First-principles data

amorphous ZrO2 on Ge7Sn / r2SCAN meta-GGA (remark: a learned potential made the glass; this method failed its lab check) / density of the insulating layer 5.262 g/cc / optical permittivity of the dielectric 4.525